{"compound": "NiGeO3(11-20) slab", "space_group": "R-3", "system": "7.4 Å film", "method": "PBEsol", "valence band maximum below the vacuum level [eV]": 6.3}
{"compound": "thallium indium iodide Tl4InI5", "space_group": "Immm", "system": "(010) surface, 13.7 Å film", "method": "PBEsol", "valence band maximum below the vacuum level [eV]": 4.9}
{"compound": "bismuth gallium selenide BiGaSe3", "space_group": "P21/m", "system": "(110) surface, 13.9 Å film", "method": "LDA", "valence band maximum below the vacuum level [eV]": 5.7}
{"compound": "GeBiTe3", "space_group": "P-31m", "system": "sheet, 2 layers", "method": "r2SCAN+D3(BJ)", "valence band maximum below the vacuum level [eV]": 5.2}
{"compound": "magnesium nickel oxide MgNiO3", "space_group": "R-3", "system": "(0001) surface, 13.5 Å film", "method": "r2SCAN+rVV10", "valence band maximum below the vacuum level [eV]": 7.7}
{"compound": "lead zinc telluride PbZnTe2", "space_group": "R3m", "system": "atomically thin sheet, 2 layers", "method": "LDA", "remark": "doubtful", "valence band maximum below the vacuum level [eV]": 5.5}
{"compound": "Li3Ba2TaN4", "space_group": "C2/c", "system": "(001) surface, 19.2 Å film", "method": "PBEsol", "valence band maximum below the vacuum level [eV]": 3.1}
{"compound": "MgGa2GeN4", "space_group": "I-42m", "system": "(100) surface, 9.2 Å film", "method": "HSE06", "valence band maximum below the vacuum level [eV]": 6.6}